{"formula": "bare Ru(0001)", "case": "N atom (bonded to 2 C and Si, and to Ru of the surface; one of 2 alike) of intact adsorbed SiMe2(NMe2)2, coverage 0.99 per nm²", "xc": "r²SCAN ΔSCF on r²SCAN+rVV10 geometries", "remark": "not checked against measurements", "N 1s CLS (reference: N bonded to 2 C and Si in gaseous BDMADMS, adsorbate-free surface WF added) [eV]": 1.13, "initial-state part of the N 1s shift (relative to N bonded to 2 C and Si in gaseous SiMe2(NMe2)2, after adding the adsorbate-free surface's work function) [eV]": 3.59, "final-state (screening) part of the N 1s shift (relative to N bonded to 2 C and Si in gaseous SiMe2(NMe2)2, after adding the adsorbate-free surface's work function) [eV]": -2.46}
{"formula": "bare rutile TiO2(110)", "case": "reaction Ti(CF3COO)2* + CF3COOH(g) → Ti(CF3COO)3* + H* (on O) at a top Ti atom (originally bonded to 5 O), 1.15 nm² cell", "xc": "HSE06-D3(BJ)//r²SCAN+rVV10", "remark": "not checked against measurements; a state may be metastable; sensitive to the slab's thickness", "ligand-uptake reaction energy [eV]": -0.71}
{"formula": "unsupported 8-cation-layer Hf0.5Zr0.5O2 (110) slab cleaved from the monoclinic P21/c phase", "case": "4 H2O adsorbed on each side of the slab per 38 Å² cell, alternating Hf and Zr cation planes", "xc": "r²SCAN+rVV10", "remark": "not checked against measurements; some molecules are loosely bound and turn easily; sensitive to the arrangement of H", "average cation–OH bond length for OH coordinated to 3 cations on the higher-vacuum-level face [Å]": 2.26, "mean net charge per OH from Bader analysis (bound to 3 cations, higher-vacuum-level face) [e]": -0.70, "mean Bader charge of H2O bound to no cations (at the face with the higher vacuum level) [e]": 0.00, "average bond length of 1-fold cation-coordinated H2O at the termination with the higher vacuum level [Å]": 2.23, "⟨q_Bader⟩ for H2O coordinated by 1 cation on the higher-E_vac surface [e]": -0.01}
{"formula": "a-InGaZnO4 at a low density of 5.53 g/cm³", "case": "O atom (neighbours Ga at 1.83 Å (which has 4 O), Zn at 2.05 Å (5 O), Zn at 2.20 Å (5 O), In at 2.27 Å (6 O); 3.55 Å from the defect) at an O vacancy (charge +2; the missing O was bonded to 1 In, 2 Ga and 1 Zn; nearest metals In at 2.4 Å, Ga at 2.5 Å, Zn at 2.5 Å, Ga at 2.7 Å and Ga at 3.3 Å)", "xc": "LAK with a full core hole on r²SCAN geometries", "remark": "such values missed their lab check; a learned potential made the glass", "ΔE_onset (O K-edge XAS, relative to the same atom without the defect) [eV]": -0.15, "ΔE_centroid (O K-edge XAS, relative to the same atom without the defect) [eV]": 0.04}